DFT results

We ran r²SCAN on FeRh3 (#221) and found that its ρ_calc is 11.24 g/cc, its decomposition energy (negative if stable) is 17 meV/atom and its density of states at the Fermi energy is 0.87 per eV per atom. When ordered Mg0.5Zn0.5O (#141) is calculated with r²SCAN+rVV10, the ρ_calc is 5.35 g/cc, the decomposition energy (negative if stable) is 34 meV/atom and the cohesion energy is 4.61 eV per atom. We ran r²SCAN on B2 TiCo (#221) and found that its ρ_calc is 6.65 g/cc, its decomposition energy (negative if stable) is -78 meV/atom, its cohesion energy is 5.11 eV per atom and its density of states at the Fermi energy is 0.58 per eV per atom. When Sb2Te3 (P-3c1) is calculated with r²SCAN+rVV10, the ρ_calc is 6.08 g/cc, the decomposition energy (negative if stable) is 15 meV/atom and the cohesion energy is 2.74 eV per atom. Experiment gives Sb2Te3 (R-3m) a density of 6.29 g/cm³ (solid at its melting point) and a cohesive energy of 2.53 eV per atom (heats of formation).